Computed values

At the r²SCAN+rVV10 level, TiSeF8 (P-1) (no spin) shows a volume per atom of 13.8 A^3/atom.